Simulation summary

surface reaction CHCC(ads) → CH(ads) + C2(ads) on ScSi(010) by non-spin-polarized r2SCAN+rVV10//rev-vdW-DF2 in VASP (remark: the same calculation in rev-vdW-DF2 missed its lab check; these minima needn't be the lowest) → forward energy barrier measured from the nearest reactant-side minimum along the reaction path 1.050 eV, E_a,rev from the local minimum directly following the TS 1.047 eV
reaction C2* → 2 C* on η2-CuAl(001) by non-spin-polarized r2SCAN+rVV10//rev-vdW-DF2 in VASP (remark: the same calculation in rev-vdW-DF2 missed its lab check; these minima needn't be the lowest) → forward energy barrier measured from the nearest reactant-side minimum along the reaction path 2.738 eV, E_a,rev from the local minimum directly following the TS 1.973 eV
splitting of Al(CH3)F2* into co-products AlF2* and CH3* on the (111) face of platinum by non-spin-polarized r2SCAN+rVV10//rev-vdW-DF2 in VASP (remark: the same calculation in rev-vdW-DF2 missed its lab check; these minima needn't be the lowest) → forward energy barrier measured from the nearest reactant-side minimum along the reaction path 0.104 eV, E_a,rev from the local minimum directly following the TS 0.460 eV
reaction AlH(CH3)2I* → AlH(CH3)I* + CH3* on θ-CuAl2(101) by non-spin-polarized r2SCAN+rVV10//rev-vdW-DF2 in VASP (remark: the same calculation in rev-vdW-DF2 missed its lab check; these minima needn't be the lowest) → forward energy barrier measured from the nearest reactant-side minimum along the reaction path 0.321 eV, E_a,rev from the local minimum directly following the TS 0.667 eV
reaction CH2C* → CH2* + C* on D023-ZrAl3(110) by non-spin-polarized r2SCAN+rVV10//rev-vdW-DF2 in VASP (remark: the same calculation in rev-vdW-DF2 missed its lab check; these minima needn't be the lowest) → forward energy barrier measured from the nearest reactant-side minimum along the reaction path 1.214 eV, E_a,rev from the local minimum directly following the TS 1.328 eV